DFT results

Formula, Space group, Theory, Longitudinal wave speed cL in a polycrystal [km/s], Polycrystalline transverse sound velocity [km/s], θD from elastic constants [K]
cubic InGaSb2, No. 216, PET-OMAD-S+D3(BJ) (machine-learned potential), 3.708, 1.990, 212.0